{"formula": "ScInAl2N4", "sg": "Pmm2", "case": "Pb substituting for Al (site 1 of 2), 1 in 8", "xc": "r2SCAN meta-GGA", "substitutional energy [eV]": 7.1}
{"formula": "Ca5Al4", "sg": "C2/m", "case": "Sn substituting for Al (next to 1 Al), 1 in 16", "xc": "GGA-PBEsol", "substitutional energy [eV]": -1.3}
{"formula": "Cr23C6", "sg": "Fm-3m, no. 225", "case": "chlorine substituting for carbon, 1-in-6 replacement", "xc": "PET-OMat-S (machine-learned potential)", "substitutional energy [eV]": 3.5}
{"formula": "IrNi3Ge2", "sg": "Pmc2_1, no. 26", "case": "gallium substituting for germanium (next to 4 Ir and 5 Ni), 1-in-8 replacement", "xc": "DFT-LDA", "remark": "doubtful: it includes the strain energy of another functional's geometry", "substitutional energy [eV]": -0.2}
{"formula": "CaMgCu", "sg": "P21/c", "case": "In substituting for Mg, 1 in 8", "xc": "GGA-PBEsol", "substitutional energy [eV]": -0.7}
{"formula": "CsZn2BO3Cl2", "sg": "R32, no. 155", "case": "fluorine substituting for oxygen, 1-in-12 replacement", "xc": "r²SCAN+D3(BJ)", "substitutional energy [eV]": 2.4}
{"formula": "wolframite-type GaTaO4", "sg": "P2/c", "case": "Ni substituting for Ta, 1 in 4", "xc": "r²SCAN-L", "remark": "doubtful: it includes the strain energy of another functional's geometry", "substitutional energy [eV]": 9.9}
{"formula": "NbMo5", "sg": "C2/m, no. 12", "case": "tungsten substituting for niobium, 1-in-6 replacement", "xc": "r²SCAN+SOC", "remark": "doubtful: it includes the strain energy of another functional's geometry", "substitutional energy [eV]": 0.3}
{"formula": "Nb3Se4", "sg": "P6_3/m, no. 176", "case": "bromine substituting for selenium (6-fold site), 1-in-24 replacement", "xc": "PET-OMat-S (machine-learned potential)", "substitutional energy [eV]": 1.1}
{"formula": "Ta5Al3", "sg": "Cmmm", "case": "Si substituting for Al (next to 4 Al and 8 Ta), 1 in 12", "xc": "r2SCAN meta-GGA", "substitutional energy [eV]": -0.1}
{"formula": "orthorhombic ZnSiN2", "sg": "Pna21", "case": "Cu substituting for Zn, 1 in 8", "xc": "HSE06 hybrid DFT", "remark": "doubtful: it includes the strain energy of another functional's geometry", "substitutional energy [eV]": 2.1}
{"formula": "Y3ScO", "sg": "R-3m, no. 166", "case": "chlorine substituting for oxygen, 1-in-7 replacement", "xc": "MACE-MPA-0 (machine-learned potential)", "substitutional energy [eV]": 3.9}